Calculated properties

Crystal  Symmetry  Theory  Remark  Result
Mg2Zn2H5F3  Cm  GGA-PBEsol  doubtful: it includes the strain energy of another functional's geometry  mixing enthalpy with respect to P-421m MgZnF4 and P-421m MgZnH4 3.959 meV atom⁻¹
Cd2SSe  P3m1  r²SCAN  -  cell parameter a 4.253 Å; c-axis length 20.80 Å